Computed values

BiTeI in P6_3mc, No. 186, sheet, 4-layer
functional: rVV10
remark: doubtful
VBM depth below vacuum: 4.5 eV

rock salt ScN (001), film 6.8 angstroms in thickness
functional: revPBE
calculated band gap E_g: 0.2 eV
measured: bulk ScN (Fm-3m): band gap = 0.9 eV

GeS2 in P4_2/nmc, No. 137, sheet, 1 ML
functional: PBEsol+D3
calculated band gap E_g: 1.4 eV
measured: bulk GeS2 (amorphous, glass): optical gap = 3.2 eV (approximate)

WSSe in R3m, No. 160, sheet, 1 ML
functional: PBEsol
remark: doubtful
VBM depth below vacuum: 5.8 eV